Simulation summary

At the HSE03 level, a neutral N vacancy in TiNbAlN (P-6m2) (32-atom cell) shows a density of states within about 0.4 eV of the Fermi energy of 0.384 states/eV per atom.
According to HSE06, zinc replacing aluminum (Zn(Al)) (3-fold site) in SnAl5Sr3Ba2 (P-6m2, no. 187) (1-in-20 replacement) (remark: doubtful) has a density of states within about 0.4 eV of the Fermi energy of 0.285 states/eV per atom.
At the LAK level, tin replacing antimony (Sn(Sb)) in PdCa6Sb2 (P-62m, no. 189) (Sn doping level: 25%) shows a density of states within about 0.4 eV of the Fermi energy of 0.606 states/eV per atom.
According to PBEsol, palladium replacing platinum (Pd(Pt)) (4-fold site) in Pt3IrLa2Si4 (P-4m2, no. 115) (1-in-12 replacement) has a density of states within about 0.4 eV of the Fermi energy of 0.490 states/eV per atom.
According to PBEsol, a neutral carbon vacancy (V(C)) (site 1 of 3) in ordered Hf0.2Zr0.8C (C2/m, no. 12) (periodic cell with 30 atoms) has a density of states within about 0.4 eV of the Fermi energy of 0.180 states/eV per atom.
According to r²SCAN, hafnium replacing tin (Hf(Sn)) (3-fold site) in SnSTe (R3m, no. 160) (1-in-8 replacement) has a density of states within about 0.4 eV of the Fermi energy of 0.269 states/eV per atom.
According to HSE06, neutral boron at an interstitial site (B(i)) in AuIrV6 (Pm-3, no. 200) (periodic cell with 32 atoms) has a density of states within about 0.4 eV of the Fermi energy of 0.724 states/eV per atom.
At the PBEsol level, Ti substituting for Pt in PtTe2 (P-3m1) (25% Ti) (remark: doubtful: it relaxed to a cell whose proportions differ from the given one's by over 8%) shows a density of states within about 0.4 eV of the Fermi energy of 0.433 states/eV per atom.